First-principles data

With DFT (LDA), we obtain for Sn2AsTe (R-3m) a mean density of states in a window of roughly ±0.2 eV centred on E_F of 0.540 states/eV per atom.
Calculations on ordered Ta0.6Nb0.4 (I4/mmm, #139) with LDA+SOC yield a mean density of states in a window of roughly ±0.2 eV centred on E_F of 1.512 states/eV per atom.
With DFT-r2SCAN, we obtain for NiZn2Si (I4/mmm, #139) (cell parameters taken from NiCu2Si) a mean density of states in a window of roughly ±0.2 eV centred on E_F of 0.337 states/eV per atom, a mean Fermi velocity ⟨v_F⟩ of 6.746 10⁵ m/s and a maximum spin magnetic moment on a single atom of 0.000 μ_B.
Calculations on Ca2Cu3Sn (R-3m, #166) (cell parameters taken from Ca2Pt3Sn) with optB88-vdW yield a mean density of states in a window of roughly ±0.2 eV centred on E_F of 0.446 states/eV per atom.
Calculations on C54 titanium disilicide (Fddd, #70) (uniaxially strained by -1.2% along [100]) with rSCAN yield a mean density of states in a window of roughly ±0.2 eV centred on E_F of 0.349 states/eV per atom.
With vdW-DF-cx, we obtain for ZrSb2 (zirconium diantimonide) (P4/nmm, #129) a mean density of states in a window of roughly ±0.2 eV centred on E_F of 0.407 states/eV per atom.
Calculations on MgTi2Au3 (P4/mmm, #123) with DFT-PBEsol yield a mean density of states in a window of roughly ±0.2 eV centred on E_F of 0.953 states/eV per atom, a spin polarisation near the Fermi level of -0.25 % and a maximum spin magnetic moment on a single atom of 0.416 μ_B.
With HSE03+SOC, we obtain for La2AlSi2 (Immm, #71) a mean density of states in a window of roughly ±0.2 eV centred on E_F of 0.578 states/eV per atom.
With DFT-HSE06, we obtain for Pt2Mo-type VNi2 (Immm) (+0.8% biaxial strain in the (010) plane) a mean density of states in a window of roughly ±0.2 eV centred on E_F of 0.611 states/eV per atom, a mean Fermi velocity ⟨v_F⟩ of 4.922 10⁵ m/s, a strain energy of 0.941 meV per atom and a ⟨σ_∥⟩ (tension positive) of 1.722 GPa.
With mBEEF, we obtain for LaRh3Ga2 (P6/mmm, #191) (remark: doubtful) a mean density of states in a window of roughly ±0.2 eV centred on E_F of 0.574 states/eV per atom.
Calculations on TiV2Ir (P42/mmc, #131) with DFT (LDA) yield a mean density of states in a window of roughly ±0.2 eV centred on E_F of 0.797 states/eV per atom.
Calculations on Sr2Ni3P4 (P-4m2) with DFT-HSE06 yield a mean density of states in a window of roughly ±0.2 eV centred on E_F of 0.376 states/eV per atom.
With DFT (LDA), we obtain for NbO (Pm-3m) a mean density of states in a window of roughly ±0.2 eV centred on E_F of 0.375 states/eV per atom.
Calculations on B2 PdAl ([110], [001] shear strain component = +1.12%) with DFT-PBEsol yield a mean density of states in a window of roughly ±0.2 eV centred on E_F of 0.315 states/eV per atom, a mean Fermi velocity ⟨v_F⟩ of 10.44 10⁵ m/s, a strain energy of 0.488 meV per atom and a shear stress σ_s of 1.036 GPa.
Calculations on Ti3ReNi2 (P4/mmm) with r2SCAN+rVV10 yield a mean density of states in a window of roughly ±0.2 eV centred on E_F of 1.019 states/eV per atom.
With DFT-r2SCAN, we obtain for Nb3Mo3CuAl (Pmm2, #25) a mean density of states in a window of roughly ±0.2 eV centred on E_F of 1.075 states/eV per atom.